* famatinite-type Cu<sub>3</sub>SbSe<sub>4</sub>: WC calculated band gap 0.00 eV; vs measured: band gap 0.3 eV
* rock-salt LuS(110) slab (Fm-3m), 9.4-Å-thick slab: GGA-PBE (remark: doubtful: it includes the strain energy of another functional's geometry) surface energy 1.12 J/m²